First-principles data

orthorhombic Ba2Ge (barium germanide) in Pnma, no. 62 by r2SCAN with spin–orbit coupling (remark: The undoped crystal's own electrons and holes change the coefficient by 10 μV/K or more up to 10¹⁸ per cm³ at 300 K, up to 10¹⁹ at 600 K and up to 10²⁰ at 900 K, and the second set's often at heavier doping and lower temperature too. Those values, of which some even have their sign reversed, hang on the gap, and on giving electrons and holes the same relaxation time. r2SCAN usually makes a gap too narrow. HSE06 gives these bands a gap of 0.33 eV) → Seebeck coefficient along b at zero doping and T = 900 K 2 μV K⁻¹
ScAuZn in Immm by r2SCAN meta-GGA → Vzz at the Au nucleus 41.6 ×10²¹ V/m², asymmetry parameter of the electric field gradient at Au 0.07
Li2EuHfF8 in I-4 by r2SCAN with spin–orbit coupling → orbital moment of Eu for c-axis magnetisation -0.010 Bohr magnetons, Eu orbital moment for magnetization along [110] -0.020 Bohr magnetons
triclinic BaAu2Te2S6 in P-1, no. 2 by r2SCAN+rVV10 → Vzz at the Au nucleus -51.0 ×10²¹ V/m², asymmetry parameter of the electric field gradient at Au 0.16